{"formula": "TiSi2(001) (Strukturbericht C54, clean surface)", "case": "surface Ti atom (bonded to H and 8 Si, and to Ge of the adsorbate; level with the adsorbate-free surface's top heavy atom; one of 2 alike) beside intact adsorbed GeH4, adsorbed at a surface density of 0.64 × 10¹⁴ per cm²", "xc": "PBEsol ΔSCF on r2SCAN+rVV10 geometries", "remark": "its lab check passed, but had no case like this; the thin slab distorts; the surface is metastable, as it has a lower form; partly dissociated, with a bond stretched by over 18%; at best metastable, as a reacted form is lower", "Ti 2p3/2 chemical shift referenced to the substrate's own Ti 2p3/2 line [eV]": 0.55}
{"formula": "clean TiN(100)", "case": "Ti atom (bonded to 4 Cl, and to N of the surface) of intact adsorbed TiCl4, adsorbed at a surface density of 0.86 × 10¹⁴ per cm²", "xc": "r2SCAN ΔSCF on r2SCAN+rVV10 geometries", "remark": "its lab check passed, but had no case like this; less sure for a transition metal in a compound", "Ti 2p3/2 chemical shift referenced to the substrate's own Ti 2p3/2 line [eV]": 0.11, "Ti 2p3/2 initial-state shift vs. the substrate line [eV]": 0.44, "Ti 2p3/2 core-level shift from the substrate line (final-state part only) [eV]": -0.33}